Crystal  Symmetry  Theory  Long-wavelength index of refraction  High-frequency relative permittivity  n at 589 nm  Long-wavelength birefringence  589 nm birefringence  Abbe number (νd)
Li₂YBiS₄  P2/m, no. 10  r2SCAN shifted to the HSE06 gap  2.66  7.09  2.88  0.128  0.165  9.8